At the SevenNet-l3i5 (machine-learned potential) level, Pb3HfTi2O9 in P4mm (remark: doubtful: it relaxed to a cell whose proportions differ from the given one's by over 8%) shows a lowest Γ-point phonon frequency excluding acoustic modes (imaginary reported as negative) of 20.51 cm^-1.
According to r²SCAN, As3GaIn2 in Imm2 (on the lattice of In2GaP3) has a lowest Γ-point phonon frequency excluding acoustic modes (imaginary reported as negative) of 44.29 cm^-1.